Heusler HfPd2Al (Fm-3m), at 8 GPa | PET-OMAD-S (machine-learned potential) (remark: without LO-TO splitting) | highest-frequency Γ mode without LO–TO splitting 263 1/cm
B3As2Bi (P3m1) | optB86b-vdW | volume 16 A^3/atom
KF (Fm-3m), +2% biaxial strain in (001), no Poisson relaxation | PET-OMat-S (machine-learned potential) | strain energy per atom 3.409 meV/atom | mean in-plane normal stress in the tension-positive convention 1.285 GPa
L12 Pt3Y | r²SCAN | DOS near EF (about ±0.2 eV) 0.669 states/eV per atom | average band velocity magnitude at EF 4.236 10⁵ m/s | free-carrier plasma energy averaged over all directions 5.026 eV | orientation-averaged ρλ product 10.94 10⁻¹⁶ Ω m²
MgAg (Pm-3m), using the YAg cell parameters | LAK | calculated band gap 0.0 eV
Sc2AsP (P4/mmm) | GGA-PBEsol | isotropic aggregate VS 3.791 km s⁻¹ | Debye temperature derived from elastic moduli 469.6 K
delafossite CuGaO2, 10 GPa | PET-OMAD-S (machine-learned potential) | elastic tensor component C44 15.75 GPa | Hill-averaged Poisson ratio 0.382
CrB-type NbB (Cmcm) | GGA-PBE | DOS near EF (about ±0.2 eV) 0.235 states/eV per atom | average band velocity magnitude at EF 5.953 10⁵ m/s